According to PBEsol, Sr₂CaO₂I₂ in C2/m has a mean electron effective mass of 0.38 electron masses.
At the r²SCAN level, CaCdCu₄O₆ in Pmm2 (under biaxial strain of +1% in the (001) plane) shows a reflectance at 589 nm of 18.81 %, a refractive index at 589 nm of 1.906, an extinction coefficient at 589 nm of 0.973, a refractive index at 193 nm of 1.805 and an extinction coefficient at 193 nm of 0.912.
According to PET-MAD-S 1.6 (machine-learned potential), WIr₅ in Amm2 (under biaxial strain of +2.4% in the (100) plane) has an energy relative to the unstrained cell of 29.00 meV/atom and a mean in-plane stress, positive in tension of 12.80 GPa.
According to SevenNet-l3i5 (machine-learned potential), TiCoCu in I4mm (at 7.5 GPa) has a volume of 12.1 Å³ per atom.
At the HSE06 level, Pt₂NiSi₃ in R3m shows a volume of 15.2 Å³ per atom.
According to r2SCAN+D3(BJ), CH₂P₄ in P1 has a volume of 19.1 Å³ per atom.
According to PBEsol, BaSrCrNbO6 in F-43m (spins ferromagnetic) has a calculated band gap of 0.45 eV.
At the r²SCAN level, NiWAs₂ in P6₃/mmc (in the unit cell of NiWP₂) shows an elastic constant C33 of 480.1 GPa, an elastic constant C44 of 215.4 GPa, a Poisson's ratio (Hill average) of 0.311, a longitudinal speed of sound in a polycrystal of 6.300 km/s, a transverse speed of sound in a polycrystal of 3.300 km/s and an elastic Debye temperature of 462.3 K.